Computed values

We ran r2SCAN+U+rVV10 on monoclinic Fe₃Br₈ (space group C2/m) and found that its electron density of states mass is 14 m_e, its effective density of conduction states at 300 K is 1.4e+21 per cm³, its distance to the next conduction band of its spin is 0.00 eV, its hole mass is 2.1 m_e, its hole density of states mass is 2.7 m_e and its effective density of valence states at 300 K is 1.1e+20 per cm³. When Fe-langasite Sr₃Fe₃SbSi₂O₁₄ is calculated with r2SCAN+U, the electron density of states mass is 6.6 m_e, the effective density of conduction states at 300 K is 4.3e+20 per cm³, the distance to the next conduction band of its spin is 0.08 eV, the distance to the conduction bottom of the other spin is 0.16 eV, the hole mass is 4.7 m_e and the hole density of states mass is 2.5 m_e. We ran r2SCAN on cubic Ba₂MgPoO₆ (space group Fm3̄m) and found that its electron density of states mass is 0.29 m_e, its effective density of conduction states at 300 K is 3.9e+18 per cm³, its distance to the next conduction band is 4.51 eV, its hole mass is 2.1 m_e, its hole density of states mass is 6.8 m_e and its effective density of valence states at 300 K is 4.5e+20 per cm³. We ran r2SCAN+rVV10 on trigonal Sc₃SBr₇ (space group P3m1) and found that its electron density of states mass is 6.7 m_e, its effective density of conduction states at 300 K is 4.4e+20 per cm³, its distance to the next conduction band is 0.00 eV, its hole mass is 1.6 m_e, its hole density of states mass is 4.0 m_e and its effective density of valence states at 300 K is 2e+20 per cm³. We ran r2SCAN+rVV10 on orthorhombic Na₃Br₂Cl (space group Immm) and found that its electron density of states mass is 0.35 m_e, its effective density of conduction states at 300 K is 5.2e+18 per cm³, its distance to the next conduction band is 2.78 eV, its hole mass is 1.9 m_e, its hole density of states mass is 4.2 m_e and its effective density of valence states at 300 K is 2.1e+20 per cm³. When monoclinic RbCrP₂Se₂S₅ (space group C2) is calculated with r2SCAN+rVV10, the electron density of states mass is 6.2 m_e, the effective density of conduction states at 300 K is 3.9e+20 per cm³, the distance to the next conduction band of its spin is 0.04 eV, the hole mass is 4.2 m_e, the hole density of states mass is 4.4 m_e and the effective density of valence states at 300 K is 2.3e+20 per cm³. We ran r2SCAN+rVV10 on triclinic C₆H₂₂N₄O₁₆P₄Zn₄ (space group P1̄) and found that its electron density of states mass is 0.76 m_e, its effective density of conduction states at 300 K is 1.7e+19 per cm³, its distance to the next conduction band is 1.65 eV, its hole mass is 13 m_e, its hole density of states mass is 11 m_e and its effective density of valence states at 300 K is 9.3e+20 per cm³. We ran r2SCAN+rVV10 on RuO4 (space group P-43n) and found that its electron density of states mass is 4.0 m_e, its effective density of conduction states at 300 K is 2e+20 per cm³, its distance to the next conduction band is 0.00 eV, its hole mass is 5.7 m_e, its hole density of states mass is 9.4 m_e and its effective density of valence states at 300 K is 7.2e+20 per cm³. When monoclinic NaLiTlBr₃ (space group P2₁/m) is calculated with r2SCAN+rVV10, the electron density of states mass is 0.75 m_e, the effective density of conduction states at 300 K is 1.6e+19 per cm³, the distance to the next conduction band is 0.39 eV, the hole mass is 1.7 m_e, the hole density of states mass is 2.9 m_e and the effective density of valence states at 300 K is 1.3e+20 per cm³. We ran r2SCAN on trigonal NaFeAlH₆ (space group P312) and found that its electron density of states mass is 1.8 m_e, its effective density of conduction states at 300 K is 6e+19 per cm³, its distance to the next conduction band is 1.22 eV, its hole mass is 9.4 m_e, its hole density of states mass is 14 m_e and its effective density of valence states at 300 K is 1.3e+21 per cm³. We ran r2SCAN+rVV10 on monoclinic Fr₂Tl₃Cl₅ (space group C2/m) and found that its electron density of states mass is 1.6 m_e, its effective density of conduction states at 300 K is 5.2e+19 per cm³, its distance to the next conduction band is 0.31 eV, its hole mass is 2.8 m_e, its hole density of states mass is 4.8 m_e and its effective density of valence states at 300 K is 2.7e+20 per cm³. We ran r2SCAN on BaCdBe2Cl8 (space group R-3) and found that its electron density of states mass is 3.5 m_e, its effective density of conduction states at 300 K is 1.6e+20 per cm³, its distance to the next conduction band is 1.45 eV, its hole mass is 6.8 m_e, its hole density of states mass is 14 m_e and its effective density of valence states at 300 K is 1.3e+21 per cm³. We ran r2SCAN on orthorhombic BaHf₄N₆ (space group Cmcm) and found that its electron density of states mass is 1.0 m_e, its effective density of conduction states at 300 K is 2.5e+19 per cm³, its distance to the next conduction band is 0.00 eV, its hole mass is 1.5 m_e, its hole density of states mass is 2.6 m_e and its effective density of valence states at 300 K is 1e+20 per cm³. We ran r2SCAN on tetragonal AlPS₄ (space group I4̄) and found that its electron density of states mass is 0.92 m_e, its effective density of conduction states at 300 K is 2.2e+19 per cm³, its distance to the next conduction band is 1.19 eV, its hole mass is 1.4 m_e, its hole density of states mass is 3.1 m_e and its effective density of valence states at 300 K is 1.4e+20 per cm³. When rhombohedral K₂Zr(OH)₆ (space group R3̄) is calculated with r2SCAN, the electron density of states mass is 7.0 m_e, the effective density of conduction states at 300 K is 4.6e+20 per cm³, the distance to the next conduction band is 0.00 eV, the hole mass is 8.2 m_e, the hole density of states mass is 17 m_e and the effective density of valence states at 300 K is 1.8e+21 per cm³. When monoclinic Y(SeO₃)F (space group P2₁/m) is calculated with r2SCAN, the electron density of states mass is 2.2 m_e, the effective density of conduction states at 300 K is 8.2e+19 per cm³, the distance to the next conduction band is 1.02 eV, the hole mass is 2.3 m_e, the hole density of states mass is 4.6 m_e and the effective density of valence states at 300 K is 2.5e+20 per cm³.